According to GGA-PBE, ScGaAl2O6 (space group P-3m1) has a lowest optical phonon frequency at Γ (imaginary shown as negative) of 113.2 cm-1, an ε_∞ (isotropic average) of 3.962, a zero-frequency electronic refractive index (directional average) of 1.990 and a signed birefringence (n_ε − n_ω) of -0.096.
According to HSE, Mn₂YLaO₆ (space group P3̄m1, #164) has a highest spin magnetic moment among all atomic sites of 3.233 μB.
According to GW (G0W0 from PBE), MoTeSe (space group R3m) has a calculated VBM–CBM gap of 0.86 eV.
At the GGA-PBE level, Mo3RuNi2Si3 (space group P3m1) (+1% biaxial strain in the (0001) plane) shows an ε_⊥ (normal to the (0001) plane) of -0.843 %.
At the HSE level, FeMgTe₂ (space group P4̄m2, #115) (remark: not the ground state) shows a net spin moment of 1.00 μB per atom.
According to GGA-PBEsol, SrAl2ZrO6 (space group R32) (remark: doubtful) has a harmonic mean of the directional hole effective masses of 1.905 m_e.
At the GGA-PBE level, Ni₂₁C₆Sb₂ (space group Fm3̄m, #225) shows a highest spin magnetic moment among all atomic sites of 0.000 μB.
According to HSE, palladium diarsenide (PdAs₂) (space group C2/c, #15) has a calculated VBM–CBM gap of 0.84 eV.